## orthorhombic NiSiTi(001), 7.0 Å thick film
PBE results
surface formation energy: 2.56 J/m²

## AgAu(11-20) (space group P-6m2), 7.2 Å thick film
PBEsol results
surface formation energy: 1.20 J/m²

## FeCoB (space group Ima2), (010) surface, 5.0 Å film
PBEsol results
surface formation energy: 3.58 J/m²

## Al3NPSb (space group Cm), (010) surface, 3.6 Å film
MACE-MPA-0 (machine-learned potential) results
surface formation energy: 0.45 J/m²

## zinc-blende GaN(110) (space group F-43m), 20.7 Å thick film
optB86b-vdW results
remark: doubtful: it includes the strain energy of another functional's geometry
surface formation energy: 2.10 J/m²

## AuCuSn2(10-10) (space group P-3m1), 3.7 Å thick film
PBEsol results
surface formation energy: 0.70 J/m²

## zinc-blende AlP (space group F-43m), (110) surface, 7.8 Å film
MACE-MPA-0 (machine-learned potential) results
surface formation energy: 0.83 J/m²

## Al2NP(11-20) (space group R3m), 6.9 Å thick film
PBEsol results
surface formation energy: 0.58 J/m²